DFT results

Within r²SCAN+rVV10, monoclinic Cs3La2TbSe6 [C2/m] is found to have a formation energy of -2.1 eV per atom.
BaCa2MgSi2O8 [P-3m1] was studied in r²SCAN, where its formation energy equals -3.2 eV per atom.
Within r²SCAN, orthorhombic Li5Cu4P6 [Immm] is found to have a formation energy of -0.5 eV per atom.
monoclinic HfZr2Ni3PdAs4 [Pm] was studied in r²SCAN, where its formation energy equals -0.8 eV per atom.
Within r²SCAN+rVV10, BaPdSnBi [Cmcm] is found to have a formation energy of -0.8 eV per atom.
PrCo2B2 [I4/mmm] was studied in r²SCAN, where its formation energy equals -0.4 eV per atom.
orthorhombic Mg3ReN4 [Pmn21] was studied in r²SCAN, where its formation energy equals -0.8 eV per atom.
triclinic C14H8N2O9Ru3 [P-1] was studied in r²SCAN+rVV10, where its formation energy equals -0.4 eV per atom.
monoclinic C6H16N2O6P2Pb [C2/c] was studied in r²SCAN+rVV10, where its formation energy equals -0.7 eV per atom.
Within r²SCAN+rVV10, rhombohedral C6PF15 [R-3] is found to have a formation energy of -1.6 eV per atom.
tetragonal ScZrCr4 [I-4m2] was studied in r²SCAN, where its formation energy equals 0.2 eV per atom.
Within r²SCAN+rVV10, SbSe [P-3m1] is found to have a formation energy of -0.2 eV per atom.
orthorhombic CaLaRh2Al [Imm2] was studied in r²SCAN, where its formation energy equals -0.8 eV per atom.
Within r²SCAN, orthorhombic V12AlSb3 [Pmmm] is found to have a formation energy of -0.2 eV per atom.
tetragonal MgCdO2 [I-42d] was studied in r²SCAN, where its formation energy equals -2.0 eV per atom.
monoclinic Ca2Ni3Al9 [C2/c] was studied in r²SCAN, where its formation energy equals -0.5 eV per atom.